Computed values

Calculations on Sr$_6$PN$_2$ in R$\bar{3}$ with r2SCAN+rVV10 yield a 3p-projected electron count per P site in the occupied bands of 4.9, a barycentre of the filled part of the P 3p band referenced to the valence band edge E$_v$ of -1.86 eV, a 2p-projected electron count per N site in the occupied bands of 4.8 and a barycentre of the filled part of the N 2p band referenced to the valence band edge E$_v$ of -1.89 eV.
Calculations on Cs$_4$AgAuP$_2$ in C2/m with r2SCAN+rVV10 yield a V$_{zz}$ at the Au nucleus of -59.6 ×10²¹ V/m², an asymmetry parameter η of the Au EFG tensor of 0.00, a magnitude of C$_Q$(Au) of 789 MHz and a highest zero-field quadrupole resonance frequency of the Au nuclei of 394 MHz.
Calculations on ZrTiNb in Pm with r2SCAN yield an electronic density of states at the Fermi level N(E$_F$) of 1.15 per eV per atom and a bare Sommerfeld coefficient of 8.16 mJ/(mol K²).
With r2SCAN, we obtain for Mg$_3$IrIn$_3$ in P6$_3$/mmc a V$_{zz}$ at the Ir nucleus of -7.09 ×10²¹ V/m² and an asymmetry parameter η of the Ir EFG tensor of 0.00.
Calculations on Rh$_2$IrAl in I4/mmm with r2SCAN yield a V$_{zz}$ at the Ir nucleus of -2.16 ×10²¹ V/m², an asymmetry parameter η of the Ir EFG tensor of 0.00, a magnitude of C$_Q$(Ir) of 42.6 MHz and a highest zero-field quadrupole resonance frequency of the Ir nuclei of 21.3 MHz.
Calculations on a C substitutional on O adjacent to a Ba substitutional on Hf (C$_{O}$–Ba$_{Hf}$) in baddeleyite-type hafnium oxide with PBE0 yield an E$_b$ (isolated defects minus complex) for (Ba$_{Hf}$-C$_{O}$)$^{••}$ formed from Ba$_{Hf}$′′ + C$_{O}^{••••}$ of 3.66 eV and an E$_b$ (isolated defects minus complex) for (Ba$_{Hf}$-C$_{O}$)′′′′ formed from Ba$_{Hf}$′′ + C$_{O}$′′ of -1.75 eV.
With r2SCAN, we obtain for Ba$_5$Pt$_2$ in C2/c a V$_{zz}$ at the Pt nucleus of -13.3 ×10²¹ V/m² and an asymmetry parameter η of the Pt EFG tensor of 0.77.
Calculations on YNbNi$_{10}$ in Pmmm with r2SCAN + spin-orbit coupling yield a MCA constant of 0.0053 MJ/m³ and a MCA energy of 0.0005 meV per magnetic atom.
With r2SCAN, we obtain for the 193Ir Mössbauer spectrum of IrAuSb$_4$ in P2$_1$/c a QS(Ir) of -1.39 mm/s, a V$_{zz}$ at the Ir nucleus of -8.16 ×10²¹ V/m² and an asymmetry parameter η of the Ir EFG tensor of 0.80.
With DD-RSH-CAM, we obtain for a Mn substitutional on In (Mn$_{In}$) in AgIn$_2$AsS$_2$ in I$\bar{4}$m2 an acceptor ionization energy (0/−1) of 0.22 eV and an E$_{CBM}$ - E(0/−1) of 0.78 eV.
With r2SCAN, we obtain for CaCu$_3$Sn$_4$O$_{12}$ in Im$\bar{3}$ (temperature: 600 K) a lattice thermal conductivity at a crystallite size of 100 nm of 2.5 W/mK, a constant-volume volumetric heat capacity ρc_v of 3.42 MJ/(m³ K), an anharmonic linewidth/frequency (heat-capacity-weighted, %) of 6.1 and a cubic anharmonic force as a percentage of the harmonic force at classical thermal displacements of 22.
With r2SCAN, we obtain for Sc$_4$CoPt$_2$Zn in R$\bar{3}$m a V$_{zz}$ at the Pt nucleus of -1.23 ×10²¹ V/m² and an asymmetry parameter η of the Pt EFG tensor of 0.37.
Calculations on antimony sulfobromide in Pnma with revTPSS yield a formation energy per atom of -0.48 eV per atom.
Calculations on a P substitutional on Ge adjacent to a F substitutional on O (P$_{Ge}$–F$_{O}$) in α-quartz germanium dioxide with HSE06 yield an E$_b$ (isolated defects minus complex) for (F$_{O}$-P$_{Ge}$)$^{••}$ formed from F$_{O}^{•}$ + P$_{Ge}^{•}$ of -0.55 eV.
Calculations on Y2AuO2 in I4/mmm with r2SCAN yield a V$_{zz}$ at the Au nucleus of 36.0 ×10²¹ V/m², an asymmetry parameter η of the Au EFG tensor of 0.00, a magnitude of C$_Q$(Au) of 476 MHz and a highest zero-field quadrupole resonance frequency of the Au nuclei of 238 MHz.
Calculations on Ba$_{12}$AgAu$_6$ in Im$\bar{3}$ with r2SCAN yield a d ln μ/d ln V of the magnetic moment μ of 0.89.
With HSE06, we obtain for a Cu substitutional on Ga (Cu$_{Ga}$) in amorphous InGaZnO$_4$ (site-averaged) (remark: this method failed its lab check; a learned potential made the glass) a defect U_eff, charge state -1 of 2.28 eV.
Calculations on monolayer TiS3 on NiSi2(111) with r2SCAN+rVV10 (remark: the sheet didn't stay whole) yield a vacuum level shift on adding the 2D layer of 0.354 eV.
With r2SCAN, we obtain for Pt5Se4 in P21/c a position of the lowest plasmon resonance of 21.48 eV.
Calculations on CaAuGaAl in Cmc2$_1$ with r2SCAN yield a V$_{zz}$ at the Au nucleus of -6.93 ×10²¹ V/m² and an asymmetry parameter η of the Au EFG tensor of 0.89.
Calculations on CaMn$_5$O$_7$ in P2$_1$/m with HSE06 yield a calculated direct band gap of 1.91 eV.
With r2SCAN + spin-orbit coupling, we obtain for CsRb$_2$CrH$_6$ in Fm$\bar{3}$m a μ$_{orb}$ of Cr (spins ∥ [1 2 $\bar{1}$]) of -0.016 μ_B and a μ$_{orb}$ of Cr (spins ∥ [101]) of -0.016 μ_B.
Calculations on Fd-3m YIr2(111) on Pnma BaCO3(100) with r2SCAN+rVV10 (remark: this method failed a lab check: work of separation) yield an interface separation energy of 1.12 J/m².
With HSE06 + spin-orbit coupling, we obtain for holes in AgCuCdSnSe4 in I-4 a maximum S²σ/τ at room temperature for abs(S) ≥ 100 μV/K of 7.5 ×10¹⁰ W/(m K² s).